BiCoSr2O6 [I4/m] by PBEsol+SOC => calculated band gap 0.00 eV
SnGeSSe3 [P21/m] by rev-vdW-DF2 => volume 23.9 Å³/atom
Al4Ga3InN2As6 [Cm] by PBEsol => volume 21.3 Å³/atom
GaTiF6 [R-3] by LDA => net moment 0.12 μB/atom
CaS2 [Pna21] by rev-vdW-DF2 => elastic Debye temperature 342.9 K
AlHfN [P4/nmm] by PET-OMat-S (machine-learned potential) (remark: without LO-TO splitting) => top optical phonon 465 cm-1
Al2In2CaSrTe8 [P422] by r²SCAN0 => calculated smallest direct gap 2.563 eV
SnPb4Se3Te2 [R-3m] by PET-OMat-S (machine-learned potential) => shear modulus (Hill average) 22.07 GPa, Young's modulus (Hill average) 56.70 GPa, elastic constant C11 71.57 GPa, elastic constant C12 26.36 GPa, elastic constant C13 34.41 GPa, elastic constant C33 61.43 GPa